[GGA-PBEsol] HfTiNb2N4 (Pmm2, #25): DOS within ~0.2 eV of EF = 0.423 states/eV per atom